* clean NiSi(010) surface (indexed in Pnma with b as the shortest axis), surface Ni atom (bonded to 6 Si, and to Nb of the adsorbate; 1.3 Å below the adsorbate-free surface's top heavy atom; one of 2 alike) beside reacted NbCl5 (split into Cl3Nb (on Ni and Si), Cl (on Si) and Cl (on Ni and Si)), areal coverage of 0.89 per square nanometer: r2SCAN ΔSCF on r2SCAN+rVV10 geometries (remark: its lab check passed, but had no case like this; the thin slab distorts; the surface is metastable, as it has a lower form; its calibration, in a metal, may not carry over; other products may be lower) E$_{B}$(Ni 2p3/2) (E$_{F}$ = 0, calibrated to one experimental line) 853.14 eV
* clean Ni(111), surface Ni atom (bonded to H and 9 Ni; level with the adsorbate-free surface's top heavy atom; one of 2 alike) beside reacted EtSH (split into C2H5S (on Ni) and H (on Ni)), areal coverage of 1.20 per square nanometer: PBEsol ΔSCF on r2SCAN+rVV10 geometries (remark: its lab check passed, but had no case like this; its calibration, in a metal, may not carry over; other products may be lower; about the mean of a spin-split line) E$_{B}$(Ni 2p3/2) (E$_{F}$ = 0, calibrated to one experimental line) 851.90 eV